Simulation summary

crystal	symmetry	system	functional	result
ZrTiB4	P6/mmm	(11-20) surface, 7.7 Å film	GAM	density of states within about 0.2 eV of the Fermi energy 0.453 states/eV per atom
Ta2HfC2	#71	(010) slab, 6.5 Å film	DFT (PBEsol)	density of states within about 0.2 eV of the Fermi energy 0.463 states/eV per atom
Pt8Sn	I4/mmm	-	optB88-vdW	density of states within about 0.2 eV of the Fermi energy 0.999 states/eV per atom
Cu2Ni2Ru	#166	-	rev-vdW-DF2	density of states within about 0.2 eV of the Fermi energy 0.863 states/eV per atom
Ga2AgRh2	#127	(100) slab, 7.1 Å film	r²SCAN+D3(BJ)-ATM	density of states within about 0.2 eV of the Fermi energy 0.493 states/eV per atom
Zr2PdAl	P4/mmm	-	HSE06 hybrid DFT	density of states within about 0.2 eV of the Fermi energy 0.569 states/eV per atom
CuPdAsO	#129	-	DFT (PBEsol)	density of states within about 0.2 eV of the Fermi energy 0.521 states/eV per atom; polycrystalline shear modulus in the Voigt-Reuss-Hill approximation 15.55 GPa; VRH Young's modulus 44.27 GPa; single-crystal elastic constant C11 160.8 GPa; single-crystal elastic constant C12 117.7 GPa; single-crystal elastic constant C13 66.25 GPa
ZrCoSi	P21/m	(010) surface, 5.7 Å film	DFT (PBEsol)	density of states within about 0.2 eV of the Fermi energy 0.917 states/eV per atom